{"compound": "rutile-type iridium oxide", "system": "+1.2% biaxial strain in the (001) plane", "method": "DFT-LDA", "density of states within about 0.2 eV of the Fermi level [states/eV per atom]": 0.484}
{"compound": "α′-Ag₃In", "space_group": "Pm3̄m, cubic", "system": "at 2.5 GPa", "method": "rev-vdW-DF2", "remark": "doubtful", "density of states within about 0.2 eV of the Fermi level [states/eV per atom]": 0.286}
{"compound": "LaRuSi", "space_group": "P4/nmm, tetragonal", "method": "PW91", "density of states within about 0.2 eV of the Fermi level [states/eV per atom]": 0.727}
{"compound": "rock-salt niobium monocarbide", "system": "+1.2% uniaxial strain along [110]", "method": "GGA-PBEsol", "density of states within about 0.2 eV of the Fermi level [states/eV per atom]": 0.365, "mean Fermi velocity [10⁵ m/s]": 8.067, "Drude plasma energy (mean over directions) [eV]": 7.557, "resistivity times mean free path, ρλ (mean over directions) [10⁻¹⁶ Ω m²]": 7.078, "energy relative to the unstrained cell [meV/atom]": 2.480, "uniaxial stress, positive in tension [GPa]": 5.868}
{"compound": "fluorite-type titanium hydride", "method": "GGA-PBEsol", "density of states within about 0.2 eV of the Fermi level [states/eV per atom]": 0.563, "mean Fermi velocity [10⁵ m/s]": 1.943}
{"compound": "hexagonal tungsten carbide", "system": "+2.25% biaxial strain in the (10-10) plane, other dimensions held", "method": "GGA-PBEsol", "density of states within about 0.2 eV of the Fermi level [states/eV per atom]": 0.140, "Drude plasma energy (mean over directions) [eV]": 3.037, "resistivity times mean free path, ρλ (mean over directions) [10⁻¹⁶ Ω m²]": 29.04, "energy relative to the unstrained cell [meV/atom]": 31.91, "mean in-plane stress, positive in tension [GPa]": 21.14}
{"compound": "PtRhCu₆", "space_group": "P6̄m2, hexagonal", "method": "r2SCAN meta-GGA", "density of states within about 0.2 eV of the Fermi level [states/eV per atom]": 0.521}
{"compound": "VZrC₂", "space_group": "P6̄m2, hexagonal", "method": "GGA-PBE", "density of states within about 0.2 eV of the Fermi level [states/eV per atom]": 0.353, "mean Fermi velocity [10⁵ m/s]": 4.096}